| Formula | Space group | Functional | Magnetization M [μB/atom] |
|---|---|---|---|
| tetragonal Li2PdSi2 | I41/amd, No. 141 | r2SCAN meta-GGA | 0.00 |
| hexagonal CaNi2Ga3 | P6/mmm, No. 191 | r2SCAN meta-GGA | 0.00 |
| hexagonal americium trichloride (AmCl3) | P63/m, No. 176 | r2SCAN meta-GGA | 1.50 |
| orthorhombic K2SnSe3 | Cmce, No. 64 | r2SCAN+rVV10 | 0.00 |